Calculated properties

Task: estimate the an optimally tuned hybrid (PBE-based) result for rhombohedral Ca2PI (R-3m).
Answer: SR exact-exchange weight from optimal tuning 26.5 % and ⟨r²⟩ − ⟨r⟩² of the Wannier function used for tuning 3.05 Å²

Q: What does r2SCAN+rVV10 give for rhombohedral ScInSe2 (R-3m)?
A: The magnetization M is 0.0 Bohr magnetons per atom.